MgZnS2 [Cmmm] by hybrid DFT (HSE06) -> formation energy -1.23 eV per atom
Sc6SeS4 [C2/m] by DFT (r2SCAN) -> formation energy -1.86 eV per atom
(Se4)(SO3F)2 [C2/m] by HSE06+D3 -> formation energy -1.00 eV per atom
Sr18NiTi6Ge2O36 [Fmmm] by DFT (r2SCAN) -> formation energy -3.08 eV per atom